| Compound | Symmetry | Functional | C44 [GPa] | Poisson's ratio ν_H in the Hill approximation | Polycrystalline longitudinal sound velocity [km s⁻¹] | Shear sound speed (polycrystalline) [km s⁻¹] | Debye temperature Θ_D from the average sound velocity [K] |
|---|---|---|---|---|---|---|---|
| rhombohedral Ta2Fe3Mn | #166 | MACE-MPA-0 (machine-learned potential) | 49.48 | 0.368 | 4.791 | 2.192 | 312.4 |